Computed values

ordered Cd$_{0.5}$Mg$_{0.25}$Zn$_{0.25}$S$_{0.5}$Se$_{0.5}$ (space group No. 42)
functional: DFT (r2SCAN)
remark: doubtful: it includes the strain energy of another functional's geometry
formation energy from the elements: -1.00 eV per atom

Sn2CGe (space group P3m1)
functional: DFT-PBE
formation energy from the elements: 0.66 eV per atom

GeSi4C (space group Cm)
functional: rSCAN
remark: doubtful: it includes the strain energy of another functional's geometry
formation energy from the elements: 0.20 eV per atom

Zr$_3$CN$_2$ (space group No. 164)
functional: SevenNet-0 (machine-learned potential)
formation energy from the elements: -1.46 eV per atom

ordered Hf$_{0.5}$Zr$_{0.5}$Si$_{0.5}$Ge$_{0.5}$ (space group No. 31)
functional: PET-MAD-S 1.6 (machine-learned potential)
formation energy from the elements: -0.84 eV per atom

TaNiAl$_2$ (space group No. 119)
functional: DFT (LDA)
remark: doubtful: it includes the strain energy of another functional's geometry
formation energy from the elements: -0.19 eV per atom

ordered SnSe$_{1.25}$S$_{0.75}$ (space group No. 8)
functional: PBE+D3(BJ)
formation energy from the elements: -0.42 eV per atom

Ti2SiO6 (space group C2)
functional: DFT-PBEsol
formation energy from the elements: -2.98 eV per atom

orthorhombic ZnGeN$_2$
functional: PET-OMat-S (machine-learned potential)
formation energy from the elements: -0.25 eV per atom

SnHfO$_3$ (space group No. 148), nanosheet, 1 layer
functional: DFT-PBEsol
remark: doubtful: it includes the strain energy of another functional's geometry
formation energy from the elements: -2.64 eV per atom

Sn$_3$S$_5$Se (space group No. 146)
functional: rSCAN
remark: doubtful: it includes the strain energy of another functional's geometry
formation energy from the elements: -0.49 eV per atom

ordered Sn$_{0.125}$Ge$_{0.25}$Si$_{0.625}$ (space group No. 38)
functional: DFT-PBEsol
formation energy from the elements: 0.07 eV per atom